First-principles data

formula  space group  theory  number of electrons in occupied 3p states per Si atom  occupied Si 3p band center relative to the Fermi level [eV]
orthorhombic TiGeSi  Cmcm  r²SCAN  2.8  -4.46